Zn2Cd3SSe4 (space group Imm2), +1.5% biaxial strain in the (001) plane, other dimensions held by PET-OMAD-S+D3(BJ) (machine-learned potential) -> energy relative to the unstrained cell 4.322 meV/atom, mean in-plane stress, positive in tension 1.837 GPa
InSbSSe2 (space group P3m1, trigonal), +3% shear strain between [11-20] and [1-100] by rVV10 -> energy relative to the unstrained cell 1.034 meV/atom, shear stress 0.368 GPa
ScGa2AlN4 (space group Cmmm), +3% biaxial strain in the (010) plane by r2SCAN -> energy relative to the unstrained cell 17.89 meV/atom, mean in-plane stress, positive in tension 9.386 GPa
Sr4GeTeI2 (space group P2/m), +3% uniaxial strain along [100] by PBEsol -> energy relative to the unstrained cell 3.839 meV/atom, uniaxial stress, positive in tension 1.105 GPa